Simulation summary

Q: What does DFT-HSE06 give for Zn vacancy in CdZn7Se8 (space group F-43m) (site 4b at 0.5 0.5 0.5) (remark: further charges may be stable)?
A: The transition level (+2/−1) above Ev is 0.52 eV, the transition level (+2/−1) below Ec is 1.69 eV, the double acceptor level (−1/−2) above Ev is 0.63 eV and the double acceptor level (−1/−2) below Ec is 1.58 eV.

Q: What does DFT-HSE06 give for Sn incorporated on the In sublattice (Sn_In) in InS6Sc3 (space group R3) (remark: further charges may be stable)?
A: The transition level (+1/−1) above Ev is 1.66 eV and the transition level (+1/−1) below Ec is 0.74 eV.

Q: What does r2SCAN with HSE06 band edges give for the O vacancy (V_O) in O5STi (space group Pnma) (site 4a: 0 0 0) (remark: further charges may be stable; The perfect crystal gains by a distortion that a defect or a carrier set off in another calculation, so it is probably unstable at 0 K, and these numbers are for the undistorted form)?
A: The double donor level (+2/+1) above Ev is 2.62 eV and the double donor level (+2/+1) below Ec is 1.09 eV.

Task: estimate the DFT-HSE06 result for interstitial H in KAu(IO3)4 (space group C2) (remark: further charges may be stable).
Answer: donor level (+1/0) above Ev 2.73 eV and donor ionization energy (+1/0) 1.01 eV

Q: What does DFT-HSE06 give for Fe incorporated on the In sublattice (Fe_In) in AgInSeTe (space group Cc)?
A: The acceptor ionization energy (0/−1) is 0.37 eV and the acceptor level (0/−1) below Ec is 0.55 eV.

Task: estimate the DFT-HSE06 result for Fe incorporated on the Cd sublattice (Fe_Cd) in ordered CdSe0.25S0.75 (space group Pmn2_1) (on the 4b lattice site at 0.24, 0.66, 0.98).
Answer: donor level (+1/0) above Ev 0.64 eV and donor ionization energy (+1/0) 1.40 eV

Q: What does r2SCAN+rVV10 with HSE06 band edges give for Tm incorporated on the In sublattice (Tm_In) in In3Sc3Se8Zr (space group R-3m) (remark: further charges may be stable; 4f levels left out)?
A: The double donor level (+2/+1) above Ev is 0.12 eV and the double donor level (+2/+1) below Ec is 0.17 eV.

Task: estimate the PBE0 result for a vacancy–vacancy defect pair (V_O–V_O) in bixbyite O3Sc2 (remark: at or just beyond a band edge in HSE06).
Answer: double acceptor level (−1/−2) above Ev 6.10 eV and double acceptor level (−1/−2) below Ec 0.35 eV

Q: What does DFT-HSE06 give for B on Mg's site next to N on O's site in MgO (space group Fm-3m) (remark: B_Mg–N_O(+4) has rearranged away from the named sites; B_Mg–N_O(+4) may not be converged)?
A: The transition level (+4/0) above Ev is 1.35 eV and the transition level (+4/0) below Ec is 5.19 eV.

Task: estimate the DFT-HSE06 result for F incorporated on the O sublattice (F_O) in C3O9Y2 (space group I2_13) (on the 12b lattice site at 0.48, 0, 0.25) (remark: further charges may be stable).
Answer: transition level (+1/−1) above Ev 4.42 eV and transition level (+1/−1) below Ec 3.30 eV

Q: What does DD-RSH-CAM give for the S vacancy (V_S) in ordered ZnSe0.75S0.25 (space group P-43m)?
A: The transition level (+2/0) above Ev is 1.84 eV, the transition level (+2/0) below Ec is 1.38 eV, the acceptor ionization energy (0/−1) is 2.85 eV, the acceptor level (0/−1) below Ec is 0.36 eV, the double acceptor level (−1/−2) above Ev is 3.02 eV and the double acceptor level (−1/−2) below Ec is 0.19 eV.

Q: What does DFT-HSE06 give for N incorporated on the O sublattice (N_O) in Nb2O8ZnZr (space group P2) (2e site (0.28, 0.8, 0.81)) (remark: further charges may be stable)?
A: The transition level (+3/+1) above Ev is 1.77 eV, the transition level (+3/+1) below Ec is 3.09 eV, the transition level (+1/−1) above Ev is 2.07 eV and the transition level (+1/−1) below Ec is 2.79 eV.

Task: estimate the PBE0 result for a Si–vacancy defect pair (Si_Hf–V_Hf) in ordered Hf0.5Zr0.5O2 (space group Pc) (alloy in an ordered configuration) (remark: the host may rearrange around Si_Hf–v_Hf(-1); Si_Hf–v_Hf(-4) may not be converged).
Answer: transition level (−1/−4) above Ev 2.21 eV

Task: estimate the r2SCAN+rVV10 with HSE06 band edges result for interstitial Ba in BaThBr6 (space group Pmma) (remark: further charges may be stable).
Answer: double donor level (+2/+1) above Ev 3.03 eV and double donor level (+2/+1) below Ec 0.97 eV

Q: What does DFT-HSE06 give for a Li interstitial (Li_i) in 2H-S2W?
A: The donor level (+1/0) above Ev is 1.51 eV and the donor ionization energy (+1/0) is 0.08 eV.

Task: estimate the DFT-HSE06 result for Mg incorporated on the Cu sublattice (Mg_Cu) in Cu2GeHgS2Se2 (space group C2).
Answer: donor level (+1/0) above Ev 0.76 eV and donor ionization energy (+1/0) 0.00 eV

Q: What does DFT-HSE06 give for Be incorporated on the Al sublattice (Be_Al) in Al14Mg3O24 (space group Cm) (site 2a: 0.67 0 0.67) (remark: further charges may be stable)?
A: The acceptor ionization energy (0/−1) is 1.06 eV and the acceptor level (0/−1) below Ec is 5.37 eV.

Q: What does r2SCAN with HSE06 band edges give for F incorporated on the S sublattice (F_S) in Ca3S2Se (space group P-3m1)?
A: The donor level (+1/0) above Ev is 3.06 eV and the donor ionization energy (+1/0) is 0.05 eV.

Q: What does r2SCAN with HSE06 band edges give for the Sr vacancy (V_Sr) in Cu2O14Sr9Zn4 (space group C2/m) (4i position, fractional coordinates 0.19, 0, 0.07) (remark: further charges may be stable)?
A: The double acceptor level (−1/−2) above Ev is 1.41 eV and the double acceptor level (−1/−2) below Ec is 2.22 eV.

Q: What does r2SCAN with HSE06 band edges give for V on Ge's site in Ag2GeO3 (space group P212121)?
A: The donor level (+1/0) above Ev is 1.23 eV and the donor ionization energy (+1/0) is 0.08 eV.

Task: estimate the r2SCAN with HSE06 band edges result for interstitial Pt in PtS (space group P42/m) (remark: further charges may be stable).
Answer: double donor level (+2/+1) above Ev 0.47 eV, double donor level (+2/+1) below Ec 0.79 eV, donor level (+1/0) above Ev 1.02 eV and donor ionization energy (+1/0) 0.23 eV

Task: estimate the DD-RSH-CAM result for Pd incorporated on the Zr sublattice (Pd_Zr) in O2Zr (space group P4_2/nmc).
Answer: triple acceptor level (−2/−3) above Ev 4.20 eV, triple acceptor level (−2/−3) below Ec 2.46 eV, transition level (−3/−4) above Ev 5.12 eV and transition level (−3/−4) below Ec 1.54 eV

Q: What does DD-RSH-CAM give for Br incorporated on the S sublattice (Br_S) in BiGa2S4 (space group P4/nnc)?
A: The transition level (+1/−1) above Ev is 2.57 eV and the transition level (+1/−1) below Ec is 1.09 eV.

Task: estimate the r2SCAN with HSE06 band edges result for Sb incorporated on the Ge sublattice (Sb_Ge) in Al6Ge5 (space group R-3c) (Wyck. 12c, x/a = 0, y/b = 0, z/c = 0.14).
Answer: donor level (+1/0) above Ev 0.82 eV and donor ionization energy (+1/0) 0.00 eV

Task: estimate the r2SCAN+rVV10 with HSE06 band edges result for interstitial Cu in InBr3 (space group R-3) (remark: further charges may be stable).
Answer: double donor level (+2/+1) above Ev 0.90 eV and double donor level (+2/+1) below Ec 2.90 eV

Q: What does r2SCAN+rVV10 with HSE06 band edges give for the Cl vacancy (V_Cl) in AlCl6I (space group P2_1) (site 2a: 0.2 0.04 0.32)?
A: The donor level (+1/0) above Ev is 1.25 eV, the donor ionization energy (+1/0) is 2.17 eV, the acceptor ionization energy (0/−1) is 1.26 eV and the acceptor level (0/−1) below Ec is 2.17 eV.

Q: What does DFT-HSE06 give for a N–vacancy defect pair (N_O–V_O) in GaInO4Zn (space group P2/m) (alloy in an ordered configuration) (remark: the host may rearrange around N_O–v_O(+4); N_O–v_O(+4) may not be converged)?
A: The transition level (+4/+2) above Ev is 0.73 eV and the transition level (+4/+2) below Ec is 2.25 eV.

Task: estimate the r2SCAN+rVV10 with HSE06 band edges result for Al incorporated on the Zr sublattice (Al_Zr) in 1T-Se2Zr.
Answer: acceptor ionization energy (0/−1) 0.01 eV and acceptor level (0/−1) below Ec 0.96 eV

Task: estimate the DFT-HSE06 result for vanadium incorporated on the Nb sublattice in DyNbO6Sr2 (space group P2_1/c) (remark: 4f levels left out).
Answer: transition level (+2/0) above Ev 1.17 eV, transition level (+2/0) below Ec 3.70 eV, acceptor ionization energy (0/−1) 2.59 eV, acceptor level (0/−1) below Ec 2.29 eV, double acceptor level (−1/−2) above Ev 3.62 eV and double acceptor level (−1/−2) below Ec 1.25 eV

Q: What does DFT-HSE06 give for La incorporated on the Ba sublattice (La_Ba) in BaF10Ti2 (space group C2/c) (remark: further charges may be stable)?
A: The donor level (+1/0) above Ev is 5.17 eV and the donor ionization energy (+1/0) is 1.03 eV.

Task: estimate the r2SCAN with HSE06 band edges result for Al on Mg's site in MgZn7O8 (space group Cm).
Answer: donor level (+1/0) above Ev 2.77 eV and donor ionization energy (+1/0) 0.04 eV

Task: estimate the DD-RSH-CAM result for interstitial H in KGeO(PO4) (space group Pna21).
Answer: transition level (+1/−1) above Ev 6.23 eV and transition level (+1/−1) below Ec 2.02 eV